InGa (Fd-3m) by TPSS → formation energy 0.05 eV per atom
SiGe3N4O2 (P1) by DFT-LDA (remark: doubtful: it includes the strain energy of another functional's geometry) → formation energy -1.04 eV per atom
In2Ga3P3Se3 (Pmm2) by SCAN (remark: doubtful: it includes the strain energy of another functional's geometry) → formation energy -0.51 eV per atom
CdSc3C (Pm-3m) by HSE06 hybrid DFT → formation energy -0.58 eV per atom
K2H2Se (C2/c) by r2SCAN+SOC → formation energy -0.78 eV per atom
Ti3MoWAl (I4/mmm) by BEEF-vdW → formation energy -0.18 eV per atom
SrZnWO5 (C2/c) by DFT-LDA (remark: doubtful: it includes the strain energy of another functional's geometry) → formation energy -2.61 eV per atom
GaAl4As5 (Imm2) by r2SCAN meta-GGA → formation energy -0.60 eV per atom
Ti2NbMoN4 (P-6m2) by OFR2 → formation energy -1.36 eV per atom
MoFe2GaN (P4/mmm) by r2SCAN meta-GGA → formation energy -0.17 eV per atom
elpasolite cesium lithium yttrium chloride (Fm-3m) by DFT-LDA → formation energy -2.38 eV per atom
Sc3PtZn2 (P-3m1) by SOGGA11 → formation energy -0.70 eV per atom